Simulation summary

compound	functional	remark	log₁₀(k$_1$/s⁻¹), forward step, per site with θ = 1 for each adsorbed reactant, T = 200 °C	log₁₀(k$_1$/s⁻¹), forward step, per site with θ = 1 for each adsorbed reactant, T = 300 °C	log₁₀(k$_1$/s⁻¹), forward step, per site with θ = 1 for each adsorbed reactant, T = 400 °C	common logarithm of the rate constant of the back reaction in s⁻¹ per site, at 300 °C and unit coverages
reaction NH3* + I* → NH2* + HI* on Si-terminated ZrSi2(021) (axes c < a < b)	harmonic transition-state theory on rev-vdW-DF2	this method missed its lab check on barriers	-0.4	1.9	3.5	8.3